- Pb3ZrTi2O9 (space group P4mm): HSE calculated minimum direct band gap 3.944 eV
- SrBiO$_3$ (space group P2$_1$/c, monoclinic), +1.5% biaxial strain in the (001) plane: HSE06@PBE calculated minimum direct band gap 1.835 eV